Simulation summary

Ti2W2C3 (001) [C2/m, no. 12], 10.3 Å thick by r2SCAN -> surface energy 2.77 J/m²
Ir4Rh5Ni (110) [P4/mmm, no. 123], 7.6 Å thick by MACE-MPA-0 (machine-learned potential) -> surface energy 2.50 J/m²
Y2ZrZn3 (10-10) [P-3m1, no. 164], 4.2 Å thick by r2SCAN -> surface energy 1.32 J/m²
Cs3Au2Br [P4/mmm], (110) surface, 11.9 Å film by r2SCAN -> surface energy 0.17 J/m²
barium metatitanate (110) [C2/c, no. 15], 15.1 Å thick by PBEsol -> surface energy 0.45 J/m²
Hf2Mn3Fe (10-10) [P63/mmc, no. 194], 12.5 Å thick by r2SCAN -> surface energy 1.97 J/m²
Mn2Ge [I4/mmm], (001) surface, 12.3 Å film by r2SCAN -> surface energy 0.86 J/m²
double perovskite La2NiPtO6 (010), 8.5 Å thick by r2SCAN+rVV10 (remark: doubtful: it includes the strain energy of another functional's geometry) -> surface energy 1.79 J/m²
V2Se3 (001) [P-1, no. 2], 7.8 Å thick by PBEsol (remark: not the ground state) -> surface energy 0.48 J/m²
LaCuGa (10-10) [P-62m, no. 189], 18.2 Å thick by BEEF-vdW (remark: doubtful: it includes the strain energy of another functional's geometry) -> surface energy 0.99 J/m²
Li2IrSi3 (10-10) [P63/mmc, no. 194], 12.9 Å thick by MACE-MPA-0 (machine-learned potential) -> surface energy 0.72 J/m²
Ca2PF (100) [Pmmn, no. 59], 9.6 Å thick by PET-MAD-S 1.6 (machine-learned potential) -> surface energy 1.29 J/m²